First-principles data

Calculations on the gas-phase ion-pair formation e⁻ + NHEt → NEt⁺ (rearranged) + H⁻ + e⁻ (parent molecule: ethylaminyl radical) with r2SCAN-D4//ωB97X-D3(BJ) (remark: not checked against measurements) yield a thermochemical threshold energy at 0 K of 9.74 eV. Calculations on the gas-phase DEA reaction IrH2F + e⁻ → IrH2⁻ + F with r2SCAN-D4//ωB97X-D3(BJ) (remark: not checked against measurements; a ground state's spin is unsure) yield a thermochemical threshold energy at 0 K of 3.26 eV. Calculations on the reaction Pt(CO)2(g) + e⁻ → Pt(CO)⁻(g) + CO(g) with CCSD(T)//ωB97X-D3(BJ) (remark: not checked against measurements) yield a thermochemical threshold energy at 0 K of 0.80 eV. Calculations on the gas-phase dissociative ionization e⁻ + ZrCl3(OiPr) → ZrCl3⁺ + OiPr + 2 e⁻ with PBE0-D3(BJ)//ωB97X-D3(BJ) (remark: not checked against measurements) yield a thermochemical threshold energy at 0 K of 12.77 eV. Calculations on the gas-phase dissociative ionization e⁻ + ZnEt(OH) → Zn(OH) + C2H5⁺ + 2 e⁻ with B2GP-PLYP-D3(BJ)//ωB97X-D3(BJ) (remark: not checked against measurements) yield a thermochemical threshold energy at 0 K of 11.01 eV. With PBE0-D3(BJ)//ωB97X-D3(BJ), we obtain for the polar dissociation of an isolated BCl2(NH2) molecule to BCl2⁺ and NH2⁻ by electron impact (remark: not checked against measurements) a thermochemical threshold energy at 0 K of 12.55 eV. With B2GP-PLYP-D3(BJ)//ωB97X-D3(BJ), we obtain for the polar dissociation of an isolated SnH2(NH2)2 molecule to SnH2(NH2)⁺ and NH2⁻ by electron impact (remark: not checked against measurements) a thermochemical threshold energy at 0 K of 9.34 eV. Calculations on the electron-induced dipolar dissociation of gaseous NHF2 into H⁻ and NF2⁺ with CCSD(T)//ωB97X-D3(BJ) (remark: not checked against measurements) yield a thermochemical threshold energy at 0 K of 13.97 eV. With B2GP-PLYP-D3(BJ)//ωB97X-D3(BJ), we obtain for the gas-phase dissociative electron attachment e⁻ + MoCp(allyl)(CO) → Mo(allyl)(CO)⁻ + Cp (remark: not checked against measurements; a ground state's spin is unsure; spin-contaminated) a thermochemical threshold energy at 0 K of 3.92 eV. Calculations on the reaction RuF3(OH)(g) + e⁻ → RuF3⁻(g) + OH(g) with PBE0-D3(BJ)//ωB97X-D3(BJ) (remark: not checked against measurements; a ground state's spin is unsure) yield a thermochemical threshold energy at 0 K of -0.06 eV. With CCSD(T)//ωB97X-D3(BJ), we obtain for the gas-phase dissociative ionization e⁻ + AuMe3 → AuMe2⁺ + CH3 + 2 e⁻ (remark: not checked against measurements) a thermochemical threshold energy at 0 K of 9.12 eV. With r2SCAN-D4//ωB97X-D3(BJ), we obtain for the gas-phase dissociative ionization e⁻ + AlMe3(NMe3) → AlMe3 + NMe3⁺ + 2 e⁻ (remark: not checked against measurements) a thermochemical threshold energy at 0 K of 8.63 eV. With ωB97M-V//ωB97X-D3(BJ), we obtain for the gas-phase reaction e + CoOBr2 → CoOBr⁺ + Br + 2e with rearrangement of the fragment ion (remark: not checked against measurements; unsure, as CCSD(T) disagrees) a thermochemical threshold energy at 0 K of 10.98 eV. With PBE0-D3(BJ)//ωB97X-D3(BJ), we obtain for the gas-phase ion-pair formation e⁻ + Ru(cod)(CO) → Ru(CO)⁻ + cod⁺ + e⁻ (cod: 1,5-cyclooctadiene) (remark: not checked against measurements) a thermochemical threshold energy at 0 K of 10.03 eV. With PBE0-D3(BJ)//ωB97X-D3(BJ), we obtain for the gas-phase dissociative electron attachment e⁻ + RhMeCl → RhCl⁻ + CH3 (remark: not checked against measurements) a thermochemical threshold energy at 0 K of 0.63 eV. Calculations on e + As(O)H2 → O + AsH2+ + 2e (dissociative ionization, gas phase) with PBE0-D3(BJ)//ωB97X-D3(BJ) (remark: not checked against measurements) yield a thermochemical threshold energy at 0 K of 12.80 eV. Calculations on the gas-phase dissociative ionization e⁻ + Ru(allyl)2(CO) → Ru(allyl)2 + CO⁺ + 2 e⁻ with B2GP-PLYP-D3(BJ)//ωB97X-D3(BJ) (remark: not checked against measurements; a ground state's spin is unsure) yield a thermochemical threshold energy at 0 K of 16.12 eV. Calculations on the gas-phase dissociative ionization e⁻ + Ru(PhEt)(C4H6) → Ru(PhEt) + 1,3-C4H6⁺ + 2 e⁻ (PhEt: ethylbenzene, ligand: butadiene) with ωB97M-V//ωB97X-D3(BJ) (remark: not checked against measurements) yield a thermochemical threshold energy at 0 K of 12.20 eV. With PBE0-D3(BJ)//ωB97X-D3(BJ), we obtain for the gas-phase dissociative electron attachment e⁻ + ZnH(OtBu) → ZnH⁻ + OtBu (remark: not checked against measurements) a thermochemical threshold energy at 0 K of 2.85 eV. With r2SCAN-D4//ωB97X-D3(BJ), we obtain for the dissociation of an isolated WS3 molecule into WS2 and S⁻ upon capture of a free electron (remark: not checked against measurements; a ground state's spin is unsure) a thermochemical threshold energy at 0 K of 2.72 eV. With B2GP-PLYP-D3(BJ)//ωB97X-D3(BJ), we obtain for the gas-phase ion-pair formation e⁻ + CMe4 → CH2tBu⁺ (rearranged) + H⁻ + e⁻ (parent molecule: neopentane) (remark: not checked against measurements) a thermochemical threshold energy at 0 K of 10.20 eV. Calculations on the gas-phase dissociative ionization e⁻ + Ti(iPr)(OMe)3 → Ti(iPr)(OMe)2⁺ (rearranged) + OCH3 + 2 e⁻ with r2SCAN-D4//ωB97X-D3(BJ) (remark: not checked against measurements) yield a thermochemical threshold energy at 0 K of 10.28 eV. Calculations on the gas-phase dissociative ionization e⁻ + Hf(SiMe3)Cl3 → Hf(SiMe3)Cl2 + Cl⁺ + 2 e⁻ with PBE0-D3(BJ)//ωB97X-D3(BJ) (remark: not checked against measurements) yield a thermochemical threshold energy at 0 K of 18.47 eV. With ωB97M-V//ωB97X-D3(BJ), we obtain for the gas-phase dissociative ionization e⁻ + InMe3(OMe2) → InMe2(OMe2)⁺ + CH3 + 2 e⁻ (remark: not checked against measurements) a thermochemical threshold energy at 0 K of 7.86 eV. Calculations on the electron-induced dipolar dissociation of gaseous SiH2ClBr into Br⁻ and SiH2Cl⁺ with r2SCAN-D4//ωB97X-D3(BJ) (remark: not checked against measurements) yield a thermochemical threshold energy at 0 K of 8.62 eV. Calculations on the dissociation of an isolated OsBr3 molecule into OsBr2 and Br⁻ upon capture of a free electron with r2SCAN-D4//ωB97X-D3(BJ) (remark: not checked against measurements) yield a thermochemical threshold energy at 0 K of -0.15 eV. With r2SCAN-D4//ωB97X-D3(BJ), we obtain for the electron-induced dipolar dissociation of gaseous TiCl3(NH2) into Cl⁻ and TiCl2(NH2)⁺ (remark: not checked against measurements) a thermochemical threshold energy at 0 K of 8.54 eV. Calculations on H⁺ fragment ion production via e⁻ + TaH5 → TaH4 + H⁺ + 2e⁻ in the gas phase with r2SCAN-D4//ωB97X-D3(BJ) (remark: not checked against measurements) yield a thermochemical threshold energy at 0 K of 16.30 eV. Calculations on the gas-phase ion-pair formation e⁻ + GaMe2(NC4H8) → GaMe2⁻ + NC4H8⁺ (rearranged) + e⁻ (ligand: pyrrolidino) with B2GP-PLYP-D3(BJ)//ωB97X-D3(BJ) (remark: not checked against measurements) yield a thermochemical threshold energy at 0 K of 7.70 eV. With B2GP-PLYP-D3(BJ)//ωB97X-D3(BJ), we obtain for the electron-induced dipolar dissociation of gaseous AlCl(NH2) into Cl⁻ and Al(NH2)⁺ (remark: not checked against measurements) a thermochemical threshold energy at 0 K of 8.15 eV. With ωB97M-V//ωB97X-D3(BJ), we obtain for the gas-phase dissociative ionization e⁻ + Nb(O)Me2 → NbMe2⁺ + O + 2 e⁻ (remark: not checked against measurements) a thermochemical threshold energy at 0 K of 14.30 eV. Calculations on the gas-phase dissociative ionization e⁻ + BMe2(NEtMe) → BMe(NEtMe) + CH3⁺ + 2 e⁻ with PBE0-D3(BJ)//ωB97X-D3(BJ) (remark: not checked against measurements) yield a thermochemical threshold energy at 0 K of 14.19 eV.